At the ωB97M(2) with measured sublimation enthalpies and rev-vdW-DF2's formation energy of the solid level, the reaction 3/2 [Al(N(CH3)2)3]2(g) + 2 Ni(CO)4(g) → Ni2Al3(s) + 9 CH3NCH2(g) + 8 CO(g) + 9/2 H2(g) (remark: the same calculation in ωB97M-V missed its lab check) shows a heat of reaction at 298 K (ΔH) of 20.64 eV. According to ωB97M-V/C-PCM//B3LYP-D4, the aqueous oxidation of the Si-Si bond of Si(SiH3)(OH)2-SiH3 (a cluster model of silicon) by H2O2 (4 further explicit waters, etchant at 1 mol/L, multistep oxidation) (remark: this method missed its lab check) has a relative Gibbs energy of the pre-reactive complex (25 °C, separated reactants as zero) of 16.8 kJ mol⁻¹, a relative Gibbs energy of the intermediate adduct (25 °C, separated reactants taken as zero) of 79.2 kJ mol⁻¹, a G_rel of TS2 (Si–O formation + Si–Si scission + O–O scission + H transfer, 25 °C, zero at isolated reactants) of 94.7 kJ mol⁻¹ and a Gibbs free energy of the product complex relative to the separated reactants at 25 °C of -539.7 kJ mol⁻¹. According to harmonic transition-state theory on RPBE//rev-vdW-DF2, the reaction CH3CH2OH* → CH2CH2OH* + H* on Mo(110) precovered with 8.9 Cl per nm² (1.12 nm² cell) (remark: the layer rearranges into a higher form than its reference, and a lower one may exist; the reactant is unbound in this method, so this means little) has a log10 of the rate constant of the forward reaction in s⁻¹ at 200 °C of -15.6, a log10 of the rate constant of the forward reaction in s⁻¹ at 300 °C of -11.0 and a log10 of the rate constant of the forward reaction in s⁻¹ at 400 °C of -7.7. According to HSE06 on r2SCAN geometries, CdSe:In (wurtzite, P6₃mc) with In replacing 2.78% of the Cd atoms (4.9×10²⁰ cm⁻³) (periodically arranged neutral impurities, cell dimensions from r2SCAN+rVV10 for the undoped crystal, no spin-orbit interaction) (remark: not checked against measurements) has a height of the Fermi level above the conduction band bottom for rigid-band doping of the pure crystal to the same free-electron density of 1.107 eV and a Fermi-level density of states N(EF) for the same number of electrons in rigid host bands of 1e+21 per eV per cm³. At the PBE0-D3(BJ)/SMD//B3LYP-D4 level, the aqueous cleavage of the Ge-F bond of Ge(OH)3-F by HF (3 further explicit waters, etchant at 1 mol/L, an alternative to the lowest path found, associative path) (remark: this method missed its lab check) shows an activation free energy at 25 °C (largest rise from the reactants or any earlier minimum) of 39.7 kJ mol⁻¹. According to PBEsol (partly with r2SCAN force constants) + T-matrix and Boltzmann transport, Sb on Ga's site in wurtzite GaN (P63mc) (charge +1, 1 unpaired electron, no free-carrier scattering, 1e20 defects/cm³, averaged over directions) (remark: the same calculation in r2SCAN missed its lab check on dopants that give free carriers; the defect's scattering is probably a little low; leaves out scattering by the defect's spin or reorientation) has a reduction in lattice thermal conductivity at 300 K of 65 % and an added lattice thermal resistivity Δ(1/κL) at 300 K of 8.1 m K/kW. According to HSE06, the V_O-V_O complex in beta-gallium(III) oxide (charge state +1, total spin 1/2, O sites with CN = 3 (avg. O–Ga 1.91 Å) and CN = 3 (avg. 1.87 Å), point group ≈ C1) (remark: this charge is never the stable one) has a spin population summed over all Ga atoms of 0.69 electrons and a spin population summed over all O atoms of 0.31 electrons. At the r2SCAN on r2SCAN+rVV10 geometries level, a surface Si atom (bonded to H and 2 Si, and to Sn of the adsorbate; 1.6 Å below the adsorbate-free surface's top heavy atom) beside reacted SnCl4 (split into Cl3Sn (on Si) and Cl (on Si)) on Si(100)-(2×1) with every dimer capped by one OH and one H, the OH groups aligned on one side of the row (at a coverage of 0.85/nm²) (remark: the surface is metastable, as it has a lower form; other products may be lower) shows a net Bader charge of the silicon atom in the ground state of 0.58 e and a Si Bader charge (core-hole state, incl. hole charge) of -0.47 e. According to optB86b-vdW on r2SCAN geometries, the point defect Ga_Al in NbAl₃ (niobium trialuminide) (I4/mmm) (most stable of the symmetry-inequivalent sites, chemical-potential limits from the pure elements or the onset of spontaneous vacancies, other compounds neglected) (remark: not checked against measurements) has a heat of solution of bulk gallium at the Nb-rich limit of -0.49 eV and a heat of solution of bulk gallium at the Al-rich limit of 0.07 eV. At the B3LYP-D4/C-PCM level, the second intermediate in the aqueous cleavage of the Si-N bond of SiF3-N(SiH3)2 (a cluster model of silicon nitride) by HF2⁻ (4 further explicit waters, etchant at 1 mol/L, associative path; at this point: adduct) shows a length of the Si–N bond to the leaving group of 1.831 angstrom. According to r2SCAN, an O atom (bonded to 2 In and 1 Zn at 1.87 to 2.10 Å) in InGaZnO₄ quenched into the amorphous state at 3 K ps⁻¹ (defect-free, melt-quenched sample 6) (remark: such values missed their lab check; a learned potential made the glass) has a ¹⁷O C_Q of 3.54 MHz and an asymmetry parameter of the nuclear quadrupole interaction of 0.32. According to rev-vdW-DF2, a bilayer of H-WSTe (S-W-Te from the bottom) sliding from AbA BaB to AbA CbC stacking (sites lettered from the bottom, anions in capitals) (remark: not checked against measurements; rough, as the gap is nearly or fully closed) has a change in the potential step ΔV = V(vacuum above) − V(vacuum below) of -69.0 mV and a reversible 2D polarisation P⊥ (half the absolute change in perpendicular dipole moment per unit area) of 0.305 pC/m. According to HSE06 on r2SCAN+rVV10 geometries, vacancy-compensated K-doped ZrO₂ (monoclinic, P21/c) with 6.25% K on cation sites and 4.69% vacancies on O sites (fully relaxed Zr₃₀K₂O₆₁ supercell, one special quasi-random structure) (remark: not checked against measurements; a more distorted form of the stress-free polar phase is lower) has an energy above the polar orthorhombic phase (Pca2_1) of -46.4 meV per formula unit. At the rev-vdW-DF2 level, splitting of Zn(C₂H₅)₂* into Zn(C₂H₅)* and C₂H₅* on the (0001) face of ruthenium with preadsorbed oxygen at 9.8 × 10¹⁴ cm⁻² (surface cell area 1.02 nm²) (remark: this method missed its lab check on clean surfaces' barriers; any barrier to entering the layer is left out) shows an energy of the activated complex relative to the reactant in the gas phase of -1.16 eV. According to DD-r2SCAN, the Ta_Hf-Ca_Hf complex in m-hafnia (lowest formation energy configuration for each q) (remark: the supercell may bias an open shell's anisotropy; not checked against measurements) has a lowest principal value of the force dipole tensor at defect charge q = -2, Fermi level at the top of the valence band (positive when it dilates the crystal) of 5.5 eV, an elastic dipole tensor, middle principal component, q = -2, EF at VBM, positive if the defect expands the lattice of 6.8 eV and a P_max(q = -2, EF = E_VBM), largest eigenvalue of the elastic dipole tensor (positive = expansion) of 16.3 eV. According to r2SCAN+rVV10, the reaction Si-O + HCl → Si-Cl + H-O of one molecule with one Si-O bond in Si₄O₅N₂ glass (in the cleavage product of one 1.63 Å bond selected for a low saddle-point energy, between the attacked Si (bonded to 3 O, 1 N) and the leaving O (bonded to 2 Si, bond angle 131°)) (remark: a learned potential made the glass; the attacked bond doesn't fully break) has a Bader charge on the attacked Si atom of 3.17 e, an AIM charge on the departing oxygen atom of -1.53 e, an atoms-in-molecules (AIM) net charge of the molecule's chlorine of -0.76 e and a q_Bader(transferred H) of 0.68 e. According to r2SCAN on HSE06 geometries, vanadium substituting for B in cubic boron nitride (charge -1, spin 3/2, about C3v symmetry, nucleus: V with 4 N at 1.85 to 1.86 Å, part of the defect and with the most spin) (remark: transition-metal guests' couplings missed their lab check; the orbital term is left out, and may be large) has an axial anisotropy (A∥ − A_iso)/2 of the ⁵¹V hyperfine tensor of 14.5 MHz. At the PBEsol ΔSCF on HSE06 geometries level, an Al atom (bonded to 4 O at 1.73 to 1.86 Å; 1.9 Å from the defect's centre; 0.2 Å into the amorphous InGa3Zn2O8 from the interface) at N on O's site with added H (charge +4; spin moment 2 μB; 0.4 Å into the amorphous InGa3Zn2O8 from the interface) in a stack of amorphous InGa₃Zn₂O₈ with an amorphous Al₂O₃ overlayer (remark: atoms' shifts narrowly missed their lab check; one small model of the interface; includes a wider rearrangement of the stack; an unsure alignment; the frozen core made Al's shifts 12% off in test molecules; includes this model's interface dipole) shows a ΔE_init(Al 2p) relative to the mean binding energy inside defect-free a-Al₂O₃ of 0.31 eV and a core-hole screening part of the aluminum 2p XPS peak shift from the mean position inside the defect-free amorphous Al₂O₃ layer of -0.12 eV. According to r2SCAN+rVV10, EtSH adsorbed on AlN(10-10), with one NH2 on each top Al and one H on each top N (molecular adsorption, coverage 1.08 nm⁻²) has a min. d(H···N), H-bond with the adsorbed molecule's S-H as the donor of 2.20 angstrom and a largest change in S–H bond distance upon adsorption of 0.015 angstrom. At the harmonic transition-state theory on optB88-vdW//rev-vdW-DF2 level, the loss of one O atom from adsorbed HCO to the Si/Ti-terminated Ti₅Si₃(0001) surface, leaving CH* and O* (remark: the same calculation in rev-vdW-DF2 missed its lab check on barriers; the program warned about an electronic state; an adsorbed atom has sunk below the surface) shows a log10 of the reverse rate coefficient in s⁻¹ per surface site at 300 °C, for unit coverages of the reacting species of -13.7. According to HSE06 on r2SCAN+rVV10 geometries, monolayer NbOCl₂ in the NbOI₂ structure (-2% uniaxial strain along the metal-oxygen chain axis, other axis clamped, relaxed from a polar start) (remark: not checked against measurements; it has no polar well) has a valence band maximum relative to the vacuum above (at 0.58 of the way from X to S) of -6.840 eV and an Y-valley conduction band edge Ec relative to the vacuum level on the upper side of -5.039 eV. According to binary-encounter-Bethe (BEB) theory on G0W0 levels//ωB97X-D3(BJ), gaseous Pd(CO)2 (name: dicarbonylpalladium) (remark: not checked against measurements) has a peak electron-impact TICS of 12.8 Å² and an electron energy E_max at peak ionization cross section of 86 eV. According to rev-vdW-DF2, SiHCl₃ on Ni/Si-terminated NiSi(111) with 8.6 preadsorbed CO per nm² (surface cell area 1.16 nm²) (remark: this method missed its lab check on clean surfaces; the surface itself rearranges) has an adsorbate binding energy (negative = attractive) of -0.38 eV and a coverage-induced change in adsorption energy from the clean surface (positive if weaker) of 0.03 eV. At the r2SCAN level, an H atom (of a hydroxyl; nearest O at 0.971 and 2.31 Å; its O has Ga at 1.92 Å (which has 5 O), In at 2.10 Å (5 O)) at interstitial H (charge +1; as a hydroxyl; nearest metals Ga at 2.4 Å, In at 2.6 Å, Ga at 3.1 Å, Ga at 3.2 Å and In at 3.2 Å) in amorphous oxide of In and Ga in the atomic ratio 1:2 (remark: such values missed their lab check, which had only other elements; a learned potential made the glass; includes a lasting rearrangement of the glass) shows a NQCC C_Q for ²H of 0.277 MHz and an asymmetry parameter of the nuclear quadrupole interaction of 0.11.